clean (110) surface of RuAl, surface Ru atom (bonded to 6 Al and 4 Ru, and to Hf and I of the adsorbate; 0.1 Å above the adsorbate-free surface's top heavy atom; one of 2 alike) beside intact adsorbed HfI4, surface coverage 1.00 nm⁻² by r2SCAN+rVV10 (remark: partly dissociated, with a bond stretched by over 18%) → minimum Ru–Al bond length 2.57 angstrom, longest Ru–Al bond length 2.68 angstrom, minimum Ru–Ru bond length 2.74 angstrom, d$_{max}$(Ru–Ru) 3.14 angstrom, Ru–Hf(ads) bond length 2.52 angstrom, Ru–I(ads) bond length 2.86 angstrom